Calculated properties

1. Mg₂C₃ in No. 12, +1.2% uniaxial strain along [001]: PBEsol atomic volume 10.8 Å3/atom
2. Cd₄SSe₃ in No. 160: r2SCAN atomic volume 28.0 Å3/atom
3. Ag₂Br₃Cl in No. 6: BEEF-vdW (remark: doubtful: it relaxed to a cell whose proportions differ from the given one's by over 8%) atomic volume 31.3 Å3/atom
4. Cd₃HgS₄ in No. 156: Stillinger-Weber (force field) atomic volume 24.9 Å3/atom